Computed values

bcc Nb, vacancy-assisted diffusion of substitutional titanium on niobium sites, path: the lowest for long-range travel by RPBE (remark: a rival form or path lies close; an unconfirmed saddle; the same calculation in PBEsol missed its lab check) -> ΔP_min, lowest principal value of the transition-state elastic dipole tensor less the orientational average of the ground-state one (P > 0 for expansion) -4.7 eV, ΔP2 (ΔP1 ≤ ΔP2 ≤ ΔP3), principal values of the saddle-point elastic dipole minus the orientation-averaged ground-state dipole, positive = expansive 1.8 eV, maximum eigenvalue of the elastic dipole difference P_saddle − ⟨Pgs⟩, with ⟨ ⟩ the average over orientations (positive = expansive) 2.1 eV